Task: estimate the HSE06 result for tetragonal TaNb<sub>3</sub>Ni<sub>4</sub> [I4mm, #107].
Answer: volume 14.3 Å³/atom

Task: estimate the MS0 result for Ti2TaMoCu2 [P4mm] (1 + 1 superlattice).
Answer: density of states within about 0.4 eV of the Fermi level 0.718 states/eV per atom

Q: What does r2SCAN+rVV10 give for trigonal YLuH<sub>2</sub>ClI<sub>3</sub> [P3m1, #156] (1 + 1 superlattice)?
A: The calculated band gap is 3.42 eV.

Q: What does r²SCAN give for tetragonal Rb<sub>2</sub>SrCaP<sub>2</sub> [P-4m2, #115]?
A: The energy of formation is -0.91 eV/atom.

Task: estimate the PET-OMat-S (machine-learned potential) result for tetragonal UPS [P4/nmm, #129].
Answer: energy of formation -1.20 eV/atom

Task: estimate the PBEsol result for orthorhombic Mn<sub>2</sub>Cu<sub>5</sub>Ni<sub>5</sub> [Pmc2<sub>1</sub>, #26] (2 + 2 superlattice).
Answer: density of states within about 0.4 eV of the Fermi level 0.951 states/eV per atom, spin polarisation near the Fermi level -17.36 % and largest spin moment on one atom 3.139 μB

Task: estimate the r²SCAN result for rhombohedral Ba<sub>3</sub>Sr<sub>3</sub>Sn<sub>2</sub>O<sub>2</sub> [R-3m, #166] (2 + 2 superlattice).
Answer: density 5.230 g/cm³, mean distance to the nearest neighbour 2.843 Å, lattice constant a 7.501 Å, lattice constant c 36.91 Å, mean distance from Ba to its 2 nearest neighbours 2.715 Å and mean distance from Sr to its 2 nearest neighbours 2.600 Å

Q: What does r2SCAN+D3(BJ) give for rhombohedral Sc<sub>4</sub>AuCu<sub>2</sub>Cd [R-3m, #166]?
A: The volume is 18.5 Å³/atom.

Task: estimate the HSE06 result for orthorhombic SrCaGe<sub>2</sub>O<sub>6</sub> [Pmma, #51] (2 + 2 superlattice).
Answer: hole mass (harmonic mean over directions) 0.930 m_e

Q: What does PBEsol give for trigonal Ir<sub>3</sub>Ge<sub>2</sub> [P-3m1, #164]?
A: The volume is 15.2 Å³/atom.

Task: estimate the r2SCAN+rVV10 result for MnSeS [P-3m1] (2 + 2 superlattice).
Answer: net moment 1.00 μB/atom

Task: estimate the r²SCAN result for tetragonal SrGeN [P4/nmm, #129].
Answer: density 5.189 g/cm³, mean distance to the nearest neighbour 2.072 Å, lattice constant a 3.871 Å, lattice constant c 7.441 Å and mean distance from Sr to its 5 nearest neighbours 2.707 Å